When 1T-MnTe2 in P-3m1 is calculated with r²SCAN-L (remark: doubtful: it includes the strain energy of another functional's geometry), the ΔHf is -0.3 eV/atom. Experiment gives MnTe2 (Pa-3) a formation enthalpy of -30 kcal/mol (298 K).

We ran LDA on CoPt2Ni3Si6 in No. 99 (remark: doubtful: it includes the strain energy of another functional's geometry) and found that its ΔHf is -0.5 eV/atom.